- Ru adatom on free-standing O-doped 1H-MoTe2 monolayer (one upper-face Te replaced by O): rev-vdW-DF2 on r2SCAN+rVV10 geometries (remark: not checked against measurements; a trap on the path costs more to leave; from below, a trap on the path costs more to leave; assumes that the spin changes freely) barrier to pass through the sheet from where it lands (from above) 1.68 eV, barrier to pass through the sheet from where it lands (from below) 0.23 eV
- one Sc atom on free-standing monolayer 1H-TaS2 with one S vacancy in the upper face: r2SCAN+rVV10 on rev-vdW-DF2 geometries (remark: not checked against measurements; noisy, as this method makes the sheet falsely magnetic) barrier to pass through the sheet from where it lands (from above) 2.86 eV, barrier to pass through the sheet from where it lands (from below) 2.76 eV
- one Mo atom on free-standing monolayer 1H-MoSe2 with one Mo vacancy: r2SCAN+rVV10 (remark: not checked against measurements; a trap on the path costs more to leave; leaving the opening costs more) barrier to pass through the sheet from where it lands 0.02 eV
- single Zn atom on freestanding graphene with a double vacancy: rev-vdW-DF2 on r2SCAN+rVV10 geometries (remark: not checked against measurements; a trap on the path costs more to leave) barrier to pass through the sheet from where it lands 0.68 eV
- one Sn atom on a substrate-free 1H-MoS2 single layer with an isolated S vacancy in the upper atomic plane of S: r2SCAN+rVV10 (remark: not checked against measurements; assumes that the spin changes freely) barrier to pass through the sheet from where it lands (from above) 7.13 eV, barrier to pass through the sheet from where it lands (from below) 5.36 eV
- one Na atom on a perfect, vacancy-free 1H-WSe2 ML sheet (freestanding): HSE06+rVV10 on r2SCAN+rVV10 geometries (remark: not checked against measurements) barrier to pass through the sheet from where it lands 6.09 eV
- single Nb atom on freestanding 1H-MoSe2 monolayer with an Se divacancy formed by removing the top and bottom Se atoms of one column: rev-vdW-DF2 on r2SCAN+rVV10 geometries (remark: not checked against measurements; leaving the opening costs more) barrier to pass through the sheet from where it lands 2.22 eV
- single Al atom on free-standing ML 1T-HfSe2 with a top-bottom Se vacancy pair at the shortest possible separation: HSE06+rVV10 on r2SCAN+rVV10 geometries (remark: not checked against measurements; the empty opening is metastable) barrier to pass through the sheet from where it lands 0.56 eV
- single Ta atom on free-standing ML 1T-HfS2 with a top-bottom S vacancy pair at the shortest possible separation: rev-vdW-DF2 on r2SCAN+rVV10 geometries (remark: not checked against measurements) barrier to pass through the sheet from where it lands 1.55 eV
- single Cs atom on freestanding monolayer 1H-TaS2 with a V_Ta defect: rev-vdW-DF2 (remark: not checked against measurements) barrier to pass through the sheet from where it lands 4.74 eV
- individual Pt atom on a substrate-free, vacancy-free h-BN single layer: r2SCAN+rVV10 (remark: not checked against measurements) barrier to pass through the sheet from where it lands 5.78 eV
- one W atom on free-standing monolayer 1H-MoS2 with two S vacancies, one in each face and as close as they can be: RPBE on r2SCAN+rVV10 geometries (remark: not checked against measurements; leaving the opening costs more) barrier to pass through the sheet from where it lands 3.02 eV